Computed values

scalar-relativistic r²SCAN run on an isolated pair of neutral Ru and I atoms, lowest electronic state found, spin-unrestricted finished: 2M_S at R = 1.5 Å = 1, 2M_S at R = 1.6 Å = 3, 2M_S at R = 1.8 Å = 3, 2M_S at R = 2 Å = 3, 2M_S at R = 2.2 Å = 3, 2M_S at R = 2.4 Å = 3
DFT-HSE06 run on polar orthorhombic (Pca21) HfO2 with Y on 6.25% of the cation sites, Si on 3.12% of the cation sites and compensating vacancies on 1.56% of the O sites, stress-free, one quasi-random Hf29Y2SiO63 cell (remark: not checked against measurements) finished: computed band gap (counting any defect levels) = 5.66 eV
harmonic transition-state theory on r²SCAN+rVV10//rev-vdW-DF2 run on CH3* → CH2* + H* on Ru(10-11) (remark: the same calculation in rev-vdW-DF2 missed its lab check on barriers) finished: 200 °C forward rate constant, log10(k/s⁻¹) = 9.4, 300 °C forward rate constant, log10(k/s⁻¹) = 10.0, 400 °C forward rate constant, log10(k/s⁻¹) = 10.5, lg(k_rev/s⁻¹) at 300 °C, site-normalised, unit coverages = 6.3
PBEsol + Landauer transport run on Sn solutes at the symmetric Σ3 (111)[1-10] tilt boundary in bcc Mo, Mo-site substitution, solute areal density 5.82 nm⁻² (remark: the same calculation in r2SCAN missed its lab check on pure metals' clean boundaries; may not be converged) finished: change in specific resistance relative to the clean grain boundary = 1.02 fΩ m², ASR (area-specific resistance) = 1.79 fΩ m², average electron reflection coefficient = 69.1 %, Landauer–Büttiker conductance per unit area = 0.3858 ×10¹⁵ S/m²